1. anatase TiO2 supercell of 16 formula units with 1 Ti replaced by La and 1 Li added interstitially, lowest arrangement found, stress-free, space group P1, the ideal anatase cell's axes a ≤ b, single domain at 0 K and fixed strain: r2SCAN+rVV10 with PBEsol's Born charges and ε∞ (remark: this method missed its lab check; the cell is polar, so this may be a frozen ferroelectric's response) Tr(ε_static)/3 40.6, static dielectric constant along a 45.6, εb(0) 50.9, static relative permittivity along the c axis 25.3
2. polar Pca2₁ HfO2 with anion-site C at 1.56% and charge-compensating O vacancies at 1.56% of the O sites, stress-free, Hf32CO62 cell: r2SCAN+rVV10 direction-averaged clamped-strain static permittivity 22.2, ε11^S (static, a = long axis) 18.8, low-frequency dielectric constant along [010], clamped cell 24.2, polar-axis (c) static dielectric constant, strain-clamped 23.7
3. polar orthorhombic (Pca21) Hf0.75Zr0.25O2 with Al on 6.25% of the cation sites and compensating vacancies on 1.56% of the O sites, stress-free, one quasi-random Hf23Zr7Al2O63 cell: r2SCAN+rVV10 direction-averaged clamped-strain static permittivity 23.8, ε11^S (static, a = long axis) 19.5, low-frequency dielectric constant along [010], clamped cell 24.1, polar-axis (c) static dielectric constant, strain-clamped 27.7
4. polar orthorhombic (Pca21) ZrO2 with Al on 12.5% of the cation sites and compensating vacancies on 3.12% of the O sites, with the dopants clustered on neighbouring sites, stress-free, Zr28Al4O62 cell: DFT-PBEsol direction-averaged clamped-strain static permittivity 28.8, ε11^S (static, a = long axis) 21.5, low-frequency dielectric constant along [010], clamped cell 29.0, polar-axis (c) static dielectric constant, strain-clamped 36.0
5. La/P co-doped tetragonal HfO2 (P42/nmc) with 6.25% La and 6.25% P on the cation sites, stress-free, one quasi-random Hf28La2P2O64 cell: DFT-HSE06 (remark: the same calculation in r2SCAN+rVV10 missed its lab check; the tetragonal cell is distorted, and is tetragonal only on average; the cell is held, and may deform if free; functionals disagree widely) direction-averaged clamped-strain static permittivity 30.8, smallest principal component of the clamped static dielectric tensor 21.9, intermediate principal static κ at fixed strain 30.6, largest eigenvalue of the static dielectric tensor at fixed strain 39.7
6. orthorhombic Pca2_1 HfO2:Sr (3.12% of cation sites) with compensating vacancies on 1.56% and additional uncompensated vacancies on 3.12% of the O sites, stress-free, one quasi-random Hf31SrO61 cell: DFT-r2SCAN (remark: not checked against measurements) direction-averaged clamped-strain static permittivity 22.0, ε∞ (mean) 4.99, ε11^S (static, a = long axis) 19.6, low-frequency dielectric constant along [010], clamped cell 23.3, polar-axis (c) static dielectric constant, strain-clamped 23.1
7. NaCl-type CaO with 1 Be substituted for Ca per 16 formula units, stress-free, space group R3m, pseudocubic axes a ≤ b ≤ c, single domain at 0 K and fixed strain: DFT-PBEsol (remark: the same calculation in r2SCAN+rVV10 missed its lab check) Tr(ε_static)/3 14.6, static dielectric constant along a 14.6, εb(0) 14.6, static relative permittivity along the c axis 14.6
8. m-phase ZrO2 (P21/c) containing germanium at 6.25% and titanium at 6.25% of all cations, stress-free, one quasi-random Zr28Ge2Ti2O64 cell: DFT-HSE06 direction-averaged clamped-strain static permittivity 22.2, smallest principal component of the clamped static dielectric tensor 18.3, intermediate principal static κ at fixed strain 23.9, largest eigenvalue of the static dielectric tensor at fixed strain 24.4